First-principles data

| compound | method | closest Rh separation at the energetically most favourable adsorption site [Å] | adatom z coordinate at its ground-state site, with the clean surface's topmost atom at z = 0 [Å] | q_Bader at the most stable adsorption site [e] | absolute Hirshfeld spin moment of the adatom at its most stable site [Bohr magnetons] | energy in the hcp hollow less that in the fcc hollow [eV] |
|---|---|---|---|---|---|---|
| isolated Na adatom on Rh(111) | PBEsol | 2.95 | 2.51 | 0.82 | 0.00 | -0.003 |